{"compound": "2H-barium nickelate", "system": "(11-20)-oriented surface, O termination above BaNiO, from the bulk band edges", "method": "HSE", "E_vac − E_VBM [eV]": 6.99}
{"compound": "monoclinic Ca6Sb2AsP", "space_group": "P21/c", "system": "oxygen replacing arsenic (O_As), in the growth limit that most favours this defect", "method": "r2SCAN+rVV10 with HSE06 band edges", "remark": "further charges may be stable", "formation energy at the VBM for charge state +1 [eV]": 0.56, "formation energy at the VBM for charge state -1 [eV]": 4.46}
{"compound": "orthorhombic HfO2 (hafnia)", "space_group": "Pca21", "system": "tin hopping between interstitial positions, polar orthorhombic, q=+4", "method": "HSE", "remark": "r2SCAN's barrier changed by +0.41 eV from the smaller supercell to the larger, so it may not be converged in the cell's size", "[0 0 1] migration barrier [eV]": 2.61}
{"compound": "monoclinic BaMg3TiN4", "space_group": "Cm", "system": "lithium replacing magnesium (Li_Mg), on the 2a site, fractional coordinates 0.18, 0, 0.56", "method": "r2SCAN with HSE06 band edges", "zero-phonon transition energy for electron capture by the q = 0 defect [eV]": 2.60, "reorganization energy for electron capture by the q = 0 defect [eV]": 0.53, "average phonon energy ⟨ħω⟩ for electron trapping at a defect of charge 0 [meV]": 55, "lower-bound Huang-Rhys factor for capture of an electron by the defect with charge 0": 9.6, "configuration-coordinate crossing-point barrier for electron capture by the 0 charge state [eV]": 2.04, "PL peak position for radiative electron capture by the 0 charge state [eV]": 2.07}
{"compound": "orthorhombic AgHg2BS4", "space_group": "Pmn21", "system": "(100)-oriented surface, AgBS2 termination above S, from the bulk band edges", "method": "r²SCAN", "CBM depth below vacuum [eV]": 4.95}
{"compound": "In3GaN4", "space_group": "Cm", "system": "N on In's site, site 2a at 0 0 0", "method": "HSE", "remark": "further charges may be stable", "(2+/+) CTL above the VBM [eV]": 1.00, "(2+/+) CTL below the CBM [eV]": 0.02}
{"compound": "tetragonal MgZrN2", "space_group": "I41/amd", "system": "(101)-oriented surface, MgN termination above ZrN", "method": "r²SCAN", "γ_surf [J/m²]": 1.64}
{"compound": "ZrSi2O6", "space_group": "C2/c", "system": "Al on Zr's site", "method": "r2SCAN with HSE06 band edges", "(0/-) CTL above the VBM [eV]": 1.53, "(0/-) CTL below the CBM [eV]": 5.26}